Simulation summary

With r²SCAN, we obtain for Y4C2TeS [No. 187] a density of states at the Fermi level with spin-orbit coupling of 0.12 per eV per atom.
Calculations on AlRuCoCr [No. 216] with r²SCAN yield an effective mass of electrons of 2.20 m0.
With r²SCAN, we obtain for Zr2In3 [P4/m] a ρλ product along the least favorable axis of 25.4 ×10⁻¹⁶ Ω m².
Calculations on Ga5IrTi [No. 123] with r²SCAN yield a shear modulus of 41.5 GPa, an E of 112 GPa, a Poisson coefficient of 0.35, a crystal density of 8.64 g/cm³, a bulk modulus of 122 GPa and an AU of 0.54.
With HSE06, we obtain for NbVIr2Ge2 [Pm] a computed direct gap Eg^dir of 1.35 eV, a computed E_gap with SO coupling of 1.13 eV and a computed direct band gap with SOC of 1.32 eV.
Calculations on PtRh5Mg6 [No. 71] with r²SCAN yield an unscreened plasma energy of the conduction electrons of 6.32 eV, a minimum unscreened plasma energy over polarizations of 5.95 eV, a lowest plasmon energy of 15.27 eV, a −ε1/ε2 at 633 nm of 0.47, a percentage of solar radiation absorbed by an opaque slab of 31 % and a visible light transmittance of a 10 nm film of 32 %.
With r2SCAN+rVV10, we obtain for Sr2TeI2 [No. 164] an effective mass of electrons of 0.51 m0.
Calculations on Al3Ru4W [No. 139] with r²SCAN yield an Im ε_inter at ħω = 0.5 eV of 7.0, an Im ε_inter at ħω = 0.75 eV of 7.0, an Im ε_inter at ħω = 1 eV of 11, an Im ε_inter at ħω = 1.25 eV of 13, an Im ε_inter at ħω = 1.5 eV of 15 and an Im ε_inter at ħω = 2 eV of 23.
Calculations on Zn20Cu2Zr [No. 227] with r²SCAN yield a 11 component of the elastic stiffness tensor in Voigt notation of 152 GPa, a 12 component of the elastic stiffness tensor in Voigt notation of 82.2 GPa and a 44 component of the elastic stiffness tensor in Voigt notation of 57.6 GPa.
Calculations on HfK2I2Br4 [No. 139] with r2SCAN+rVV10 yield a computed direct band gap with SOC of 2.71 eV.
With r²SCAN, we obtain for TaWMo [I4mm] a density of states at the Fermi level with spin-orbit coupling of 0.36 per eV per atom.
With r2SCAN+rVV10 shifted to the HSE06 gap, we obtain for InSCl [No. 14] a refractive index at 589 nm for light polarized at 9° to a of 2.18, a refractive index approximately perpendicular to (001) at a wavelength of 589 nm of 2.27 and a refractive index nb at 589 nm of 2.30.
Calculations on Na2CaMoF8 [Pmmm] with r2SCAN+U yield an effective density of states in the valence band at 300 K of 2.5e+20 cm^-3, a spacing between the uppermost valence band and the next one of like spin of 0.16 eV and a magnitude of the VBM offset between spin channels of 0.60 eV.
Calculations on TiCuLa2Se5 [No. 36] with r²SCAN yield a centre of gravity of the occupied Ti 3d states with respect to the top of the valence band of -2.04 eV, a Se 4p orbital occupancy per atom of 4.6 and a centre of gravity of the occupied Se 4p states with respect to the top of the valence band of -3.22 eV.
With r²SCAN, we obtain for CaPdB2O6 [No. 148] a ΔE(VB1–VB2) of 0.11 eV.
With r²SCAN, we obtain for Ga4CuY [No. 63] an unscreened plasma energy of the conduction electrons of 4.96 eV, a minimum unscreened plasma energy over polarizations of 4.43 eV, a lowest plasmon energy of 14.20 eV, a −ε1/ε2 at 633 nm of 0.31, a percentage of solar radiation absorbed by an opaque slab of 30 % and a visible light transmittance of a 10 nm film of 14 %.
Calculations on Ni10YLa [No. 47] with r²SCAN yield a μ_0M_s of 0.26 T and a spin polarization at the Fermi level of -55 %.
Calculations on C6H3CsN2O6 [P-1] with r2SCAN+rVV10 yield a shear modulus of 8.2 GPa, an E of 21.7 GPa, a Poisson coefficient of 0.33, a crystal density of 2.67 g/cm³, a bulk modulus of 17.6 GPa and an AU of 7.3.
With r2SCAN+rVV10, we obtain for BeMgTe2 [No. 31] an average Bader charge of Mg of 1.60 e, an average Bader charge of Be of 1.55 e and an average Bader charge of Te of -1.57 e.
Calculations on C36H34CoN2O6 [P-1] with r2SCAN+rVV10 yield a hole effective mass along [110] of 6.8 m0.
With r²SCAN, we obtain for In4TiHf5 [No. 123] a reflectivity for light of wavelength 450 nm of 47 %, a reflectivity for light of wavelength 550 nm of 49 %, a reflectivity for light of wavelength 633 nm of 49 % and a reflectivity for light of wavelength 650 nm of 49 %.
With r²SCAN, we obtain for SrBe2P2O8 [No. 14] a mh* at 11° from [10−1] of 16 m0, a hole eff. mass (b direction) of 32 m0 and a mh* at 8° from [101] of 34 m0.
Calculations on MoPd9Ag2 [P4/mmm] with r²SCAN yield an average volume per atom of 15.3 Å³/atom.
Calculations on RuCeSi [No. 129] with r²SCAN yield a reflectivity for light of wavelength 450 nm of 46 %, a reflectivity for light of wavelength 550 nm of 46 %, a reflectivity for light of wavelength 633 nm of 47 % and a reflectivity for light of wavelength 650 nm of 47 %.
With r2SCAN+rVV10, we obtain for C10H11CoNO8 [No. 4] a 46 component of the elastic stiffness tensor in Voigt notation of 3.9 GPa.
With r²SCAN, we obtain for NbPdAu [Pnma] an average volume per atom of 16.3 Å³/atom.
Calculations on TcKBrCl6 [No. 5] with r2SCAN+rVV10 yield a computed Eg of 1.77 eV.
Measurements on LiVO3 (C2/c) find a density of 3.0005 g/cm³ (monoclinic). With r²SCAN, we obtain for monoclinic lithium metavanadate [No. 15] a crystal density of 3.03 g/cm³.
Calculations on GaNi3La [No. 74] with r²SCAN yield an average volume per atom of 16.8 Å³/atom.
With r²SCAN, we obtain for In4Ag11Mg9 [No. 65] a Fermi-level density of states of 0.24 per eV per atom.
With r2SCAN+U, we obtain for V2OF5 [No. 7] an average volume per atom of 12.5 Å³/atom.
With r²SCAN, we obtain for Sr2PbO8H8 [No. 14] an effective mass mn* for electrons 9° away from the a axis of 0.55 m0, an electron mass parallel to the b-axis of 0.71 m0 and an electron effective mass in a direction tilted 9 degrees from the perpendicular to the ab plane of 0.75 m0.